Within MACE-MPA-0 (machine-learned potential), Rb2 S5 Si3 Sr8 (space group Fmm2) is found to have a formation enthalpy of -1.0 eV per atom.
S4 Sn1 W1 (space group P3m1) was studied in r2SCAN+rVV10+SOC (remark: doubtful: it includes the strain energy of another functional's geometry), where its formation enthalpy equals -0.5 eV per atom.